Computed values

| Crystal | System | Theory | Remark | Result |
|---|---|---|---|---|
| aminated m-HfO2(001) surface with bridging NH2 and bridging OH coverages of 3.8 and 3.8 nm⁻², respectively | O atom (bonded to Ru; one of 3 alike) of intact adsorbed RuO4, coverage 0.95 per nm² | HSE06 ΔSCF on r2SCAN+rVV10 geometries | its lab check passed, but had no case like this; the surface is metastable, as it has a lower form; less sure, as electrons probably drifted into a level that the hole pulls down | O 1s core ionization energy (relative to the vacuum level of the surface with no adsorbate, calibrated using one experimental peak) 536.84 eV; O 1s relative binding energy (substrate line set to zero) 2.14 eV |
| SiO2(101) (α-cristobalite, single SiOH: 4.9 nm⁻²) | surface O atom (bonded to H and Si, and to Al of the adsorbate; donating an H bond to O; 0.1 Å below the adsorbate-free surface's top heavy atom) beside intact adsorbed AlEt2Cl, coverage 0.61 per nm² | r2SCAN ΔSCF on r2SCAN+rVV10 geometries | its lab check passed, but had no case like this | O 1s core ionization energy (relative to the vacuum level of the surface with no adsorbate, calibrated using one experimental peak) 539.56 eV; O 1s relative binding energy (substrate line set to zero) 1.59 eV; O 1s core-level shift excluding final-state screening, relative to the same line of the substrate 1.43 eV; O 1s XPS shift due to final-state effects, measured from the substrate's own peak 0.16 eV |